{"formula": "hydroxylated monoclinic HfO2(-111), with 2.3 terminal OH and 2.3 bridging OH per nm²", "case": "surface Hf atom (bonded to 7 O; 1.8 Å below the adsorbate-free surface's top heavy atom) beside reacted HCOOH (split into CHO2 (on Hf) and H (on O)), coverage 0.76 per nm²", "xc": "r2SCAN+rVV10", "remark": "other products may be lower", "shortest bond length Hf-O [Å]": 2.06, "longest bond length Hf-O [Å]": 2.28}